First-principles data

[r2SCAN+rVV10] (101) surface of α-cristobalite SiO2 with 4.9 Q³ silanols/nm², band of the skeletal bend at Mo bonded to five C and O (mixed with the skeletal bend at C bonded to Mo and O; one mode per cell) at the reacting site after the step Mo(CO)6 → Mo(CO)5* + CO, cell area 1.6 nm² (remark: not checked against measurements; the product may have lower forms): infrared intensity (per cell, field normal to the surface) = 29 km/mol
[rev-vdW-DF2] Si(001)-(2×1):H surface (termination intact outside the sites involved), band of the Ge-H stretch of GeH bonded to two Si (one mode per cell) at the reacting site after the step Cl* + H* → HCl(g) (with both atoms from the first of two neighbouring top atoms that aren't dimerised (SiH-Cl and GeH-H); each site atom also has an outer H), cell area 2.4 nm² (remark: not checked against measurements; the product may have lower forms): infrared intensity (per cell, field normal to the surface) = 23 km/mol